Simulation summary

- RuSi (space group #221), O atoms randomly occupying interstitial sites, defect-to-lattice-site ratio 6.1:100: r²SCAN on PBEsol geometries density of states at the Fermi level 0.20 states/(eV atom)
- NiAl (space group Pm-3m), randomly placed interstitial C atoms, 2.8 per 100 lattice sites, begun on the site that a DFT search chose: DFT (PBEsol) (remark: the interstitials may not be on their most stable site; many interstitials left their starting site) density of states at the Fermi level 0.36 states/(eV atom)
- TiSi2 (space group #70), free-standing (001) nanofilm (thickness 1.7 nm), slab of 8 atomic planes plus an ordered array of 5.1 fluorine adatoms per nm² on the upper face, indexed with a shortest and c longest: RPBE on rescaled r²SCAN geometries density of states at the Fermi level (per atom of the conductor) 0.395 states/(eV atom)
- TaP (space group #109), isolated [110] nanowire with a diameter of 0.77 nm, made, 14-atom Ta7P7 repeat unit: PBEsol on rescaled r²SCAN geometries (remark: partly reconstructed from the ideal cut) density of states at the Fermi level 0.589 states/(eV atom)
- MoP (space group #187), free-standing (11-20) nanofilm (thickness 0.49 nm), number of atomic layers N = 3: r2SCAN meta-GGA density of states at the Fermi level 0.328 states/(eV atom)
- Al3Nb (space group #139), vacancies created by randomly removing Al atoms, DO22 structure, 3.1 defects/100 lattice sites = 4% of Al positions: LDA on PBEsol geometries density of states at the Fermi level 0.40 states/(eV atom)
- Ta (space group #229), aluminum atoms randomly occupying tantalum lattice sites, defect-to-lattice-site ratio 6.0:100: r²SCAN on PBEsol geometries density of states at the Fermi level 1.1 states/(eV atom)
- IrAl (space group #221), free-standing (110) nanofilm (thickness 0.64 nm), thickness: 3 atomic layers, adsorbate: N (ordered, top side only), coverage: 7.9 atoms/nm²: r2SCAN meta-GGA (remark: the adsorbed layer is unstable against desorbing as molecules) density of states at the Fermi level (per atom of the conductor) 0.636 states/(eV atom)